Crystal; Symmetry; Case; Theory; Result
TiMoN; P4/nmm; -; GGA-PBEsol; "elastic constant C33 473.4 GPa; elastic constant C44 99.08 GPa; ν_VRH 0.295; polycrystalline P-wave velocity 7.584 km/s; transverse wave speed c_T in a polycrystalline solid 4.086 km/s; elastic Debye temperature θ_D 600.3 K"
(100) ordered Cs₀.₆Rb₀.₄I surface; C2/m; 22.9-Å-thick slab; GGA-PBEsol; electron affinity χ 1.8 eV
(010) Cu₂GeS₂Se surface; Imm2; 22.4-Å-thick slab; HISS; ionization energy 5.5 eV
(100) YScNi₂Zn surface; Imm2; 10.3-Å-thick slab; SOGGA; work function 3.6 eV
Y6CoCu5; C2/m; Ni substituting for Cu (site 2 of 3), 1 in 10; HSE; DOS within ~0.4 eV of E_F 0.565 states/eV per atom
TiTa2W2Mo4; C2/m; -; r²SCAN+SOC; average volume per atom 16 Å^3/atom
rock-salt InAs; Fm-3m; Hf substituting for In, 1 in 16; HISS; DOS within ~0.4 eV of E_F 0.392 states/eV per atom
(100) FePtCu₂ surface; I4̄m2; 3.7-Å-thick slab; GGA-PBEsol; magnetization M 0.8 μ_B/atom